DFT results

With DFT (r2SCAN), we obtain for Sn13Ir4La3 in Pm-3n, No. 223 an electrons per atom (filled shells, Sn 5s) of 1.4, a band centre from the Fermi level (filled shells, Sn 5s) of -7.40 eV, an electrons per atom (filled shells, Sn 5p) of 2.5 and a band centre from the Fermi level (filled shells, Sn 5p) of -3.23 eV.
With DFT (r2SCAN), we obtain for PdTaTi3 in C2/m, No. 12 an electrons per atom (filled shells, Ti 3d) of 2.9, a band centre from the Fermi level (filled shells, Ti 3d) of -1.27 eV, an electrons per atom (filled shells, Ta 5d) of 4.1, a band centre from the Fermi level (filled shells, Ta 5d) of -1.88 eV, an electrons per atom (filled shells, Pd 4d) of 9.2 and a band centre from the Fermi level (filled shells, Pd 4d) of -4.11 eV.
With DFT (r2SCAN), we obtain for AlRu3Sc3Ge2 in P-62m, No. 189 an electrons per atom (filled shells, Ge 4s) of 1.4, a band centre from the Fermi level (filled shells, Ge 4s) of -8.94 eV, an electrons per atom (filled shells, Ge 4p) of 3.1 and a band centre from the Fermi level (filled shells, Ge 4p) of -2.80 eV.
Calculations on ZrPdLa2S5 in Cmc21, No. 36 with DFT (r2SCAN) yield an electrons per atom (filled shells, La 5d) of 1.8, an electrons per atom (filled shells, La 4f) of 0.2, a band centre from the Fermi level (filled shells, La 4f) of -2.71 eV, an electrons per atom (filled shells, Pd 4d) of 9.1, a band centre from the Fermi level (filled shells, Pd 4d) of -3.03 eV and an electrons per atom (filled shells, Zr 4d) of 2.8.
With DFT (r2SCAN), we obtain for KRaSiO4H in P21, No. 4 an electrons per atom (filled shells, O 2p) of 5.2 and a band centre from the valence band top (filled shells, O 2p) of -1.96 eV.
With DFT (r2SCAN), we obtain for AlCd3Sc4 in P4/mmm, No. 123 an electrons per atom (filled shells, Sc 3d) of 2.0, a band centre from the Fermi level (filled shells, Sc 3d) of -1.52 eV, an electrons per atom (filled shells, Cd 4d) of 9.9, a band centre from the Fermi level (filled shells, Cd 4d) of -9.04 eV, an electrons per atom (filled shells, Al 3p) of 2.7 and a band centre from the Fermi level (filled shells, Al 3p) of -2.49 eV.
With DFT (r2SCAN), we obtain for Ir3Ru2 in C2/c, No. 15 an electrons per atom (filled shells, Ru 4d) of 7.2, a band centre from the Fermi level (filled shells, Ru 4d) of -3.54 eV, an electrons per atom (filled shells, Ir 5d) of 7.8 and a band centre from the Fermi level (filled shells, Ir 5d) of -4.17 eV.
Calculations on C4H9ClN2 in C2/c, No. 15 with r2SCAN+rVV10 yield an electrons per atom (filled shells, C 2p) of 2.8, a band centre from the valence band top (filled shells, C 2p) of -4.62 eV, an electrons per atom (filled shells, H 1s) of 0.6, a band centre from the valence band top (filled shells, H 1s) of -6.31 eV, an electrons per atom (filled shells, N 2p) of 4.1 and a band centre from the valence band top (filled shells, N 2p) of -5.33 eV.
With DFT (r2SCAN), we obtain for InIr4Sc5 in P4/mmm, No. 123 an electrons per atom (filled shells, Sc 3d) of 1.9, a band centre from the Fermi level (filled shells, Sc 3d) of -2.79 eV, an electrons per atom (filled shells, Ir 5d) of 8.1, a band centre from the Fermi level (filled shells, Ir 5d) of -3.09 eV, an electrons per atom (filled shells, In 5s) of 1.2 and a band centre from the Fermi level (filled shells, In 5s) of -5.79 eV.
With DFT (r2SCAN), we obtain for BeNi2Si2 in P-3m1, No. 164 an electrons per atom (filled shells, Ni 3d) of 8.9, a band centre from the Fermi level (filled shells, Ni 3d) of -3.32 eV, an electrons per atom (filled shells, Si 3p) of 2.8 and a band centre from the Fermi level (filled shells, Si 3p) of -5.29 eV.
With DFT (r2SCAN), we obtain for Y12Ni6Zn in Im-3 an electrons per atom (filled shells, Y 4d) of 2.1, a band centre from the Fermi level (filled shells, Y 4d) of -1.46 eV, an electrons per atom (filled shells, Ni 3d) of 8.9, a band centre from the Fermi level (filled shells, Ni 3d) of -2.02 eV, an electrons per atom (filled shells, Zn 3d) of 10 and a band centre from the Fermi level (filled shells, Zn 3d) of -6.59 eV.
With r2SCAN+rVV10, we obtain for C2H8BiGeNS4 in P21, No. 4 an electrons per atom (filled shells, Bi 6p) of 1.9, a band centre from the valence band top (filled shells, Bi 6p) of -2.94 eV, an electrons per atom (filled shells, Ge 4s) of 1.2, a band centre from the valence band top (filled shells, Ge 4s) of -9.72 eV, an electrons per atom (filled shells, Ge 4p) of 1.9 and a band centre from the valence band top (filled shells, Ge 4p) of -5.11 eV.
With r2SCAN+U, we obtain for IrCoBaO6 in P312, No. 149 an electrons per atom (filled shells, O 2p) of 4.9 and a band centre from the valence band top (filled shells, O 2p) of -3.57 eV.
Calculations on InPdIrY in F-43m, No. 216 with DFT (r2SCAN) yield an electrons per atom (filled shells, Y 4d) of 2.1, a band centre from the Fermi level (filled shells, Y 4d) of -2.98 eV, an electrons per atom (filled shells, Ir 5d) of 8.2, a band centre from the Fermi level (filled shells, Ir 5d) of -2.31 eV, an electrons per atom (filled shells, Pd 4d) of 9.3 and a band centre from the Fermi level (filled shells, Pd 4d) of -3.26 eV.
With DFT (r2SCAN), we obtain for RhCo2Se4 in P-1, No. 2 an electrons per atom (filled shells, Co 3d) of 7.7, a band centre from the Fermi level (filled shells, Co 3d) of -2.01 eV, an electrons per atom (filled shells, Rh 4d) of 8.0, a band centre from the Fermi level (filled shells, Rh 4d) of -2.90 eV, an electrons per atom (filled shells, Se 4p) of 4.4 and a band centre from the Fermi level (filled shells, Se 4p) of -4.08 eV.
With DFT (r2SCAN), we obtain for Ni2RhTe4 in Imma an electrons per atom (filled shells, Te 5p) of 4.2 and a band centre from the Fermi level (filled shells, Te 5p) of -3.78 eV.